Simulation summary

[r2SCAN] Al3Ti (I4/mmm), free-standing 3.21 nm thick (001) film, D022 structure, 15 atomic layers, both faces Al-terminated, 300 K, current along [010], by projection on atomic spheres: share of the ballistic conductance carried by surface states (over 75% of their weight within 5 Å of the surface) = 5 %